Computed values

DFT-r2SCAN run on O4 Ti1 W1 [P21], (001) face, t_film = 10.1 Å finished: valence band maximum below the vacuum level = 6.2 eV
DFT-PBEsol run on Mg3 Mo1 N4 [C2/m], (100) face, t_film = 9.0 Å finished: electron affinity χ = 2.6 eV
PET-OMat-S (machine-learned potential) run on Au1 Hf1 Ni2 Zr1 [Cmmm] finished: polycrystalline transverse sound velocity = 2.218 km/s, Debye temperature derived from elastic moduli = 292.0 K
DFT-PBEsol run on Fe6 Ni1 Pd1 Pt2 [P4mm] finished: density of states within about 0.4 eV of the Fermi energy = 0.933 states/eV per atom, degree of spin polarisation around E_F = -35.56 %, Hill-averaged shear modulus G_H = 90.01 GPa, Young's modulus (Voigt–Reuss–Hill average) = 236.6 GPa, second-order elastic constant C11 = 383.8 GPa, second-order elastic constant C12 = 95.24 GPa